First-principles data

Within r2SCAN+rVV10, the Zn_Pd defect in Pd3Au3Ga2 intermetallic in P-62m (1 in every 9 substituted) is found to have an electronic density of states near the Fermi level (within about 0.4 eV) of 0.352 states/eV per atom. The V_Zr (q = 0) defect in zirconium chromium boride ZrCrB in P4/nmm (periodic cell with 24 atoms) was studied in optB88-vdW, where its electronic density of states near the Fermi level (within about 0.4 eV) equals 0.685 states/eV per atom and its largest local magnetic moment (spin contribution) equals 0.000 Bohr magnetons. Within BEEF-vdW, the Ga_Si defect (6-fold site) in zirconium silicide Zr10Si7 in P-31m (1 in every 21 substituted) is found to have an electronic density of states near the Fermi level (within about 0.4 eV) of 0.651 states/eV per atom. A neutral vanadium-on-tantalum antisite defect in Ta2VW3 intermetallic in P4/mmm (periodic cell with 24 atoms) was studied in PBEsol, where its electronic density of states near the Fermi level (within about 0.4 eV) equals 0.794 states/eV per atom. Within r²SCAN, CrCo2Ga intermetallic in Fm-3m is found to have an electronic density of states near the Fermi level (within about 0.4 eV) of 0.820 states/eV per atom, a spin polarization near EF of 57.10 % and a largest local magnetic moment (spin contribution) of 1.699 Bohr magnetons. Within MS0, the Ag_Ru defect in LaYRuPd intermetallic in F-43m (1 in every 8 substituted) is found to have an electronic density of states near the Fermi level (within about 0.4 eV) of 0.511 states/eV per atom. Within HSE06, MgPt8 intermetallic in I4/mmm is found to have an electronic density of states near the Fermi level (within about 0.4 eV) of 0.727 states/eV per atom. Within GAM, the Si_Al defect (next to 9 Al and 3 Mo) in MoAl5 intermetallic in R-3c (1 in every 40 substituted) is found to have an electronic density of states near the Fermi level (within about 0.4 eV) of 0.294 states/eV per atom. Sb substituting for Sn (site 3 of 5) in Sn5Ge9 in Imm2 (1 in 10) was studied in PBEsol, where its electronic density of states near the Fermi level (within about 0.4 eV) equals 0.193 states/eV per atom. Within r²SCAN, Mo4Ru6CoNi intermetallic in Cm is found to have an electronic density of states near the Fermi level (within about 0.4 eV) of 0.984 states/eV per atom and an alloy formation enthalpy from the P3m1 parent compounds Mo2Ru3Ni and Mo2Ru3Co of 12.95 meV atom⁻¹. Within vdW-DF3-opt2, ScAuSn intermetallic in P-62m is found to have an electronic density of states near the Fermi level (within about 0.4 eV) of 0.575 states/eV per atom. Within LDA, a neutral Ni vacancy in NiAl7 in Fm-3m (64-atom cell) (remark: doubtful) is found to have an electronic density of states near the Fermi level (within about 0.4 eV) of 0.450 states/eV per atom.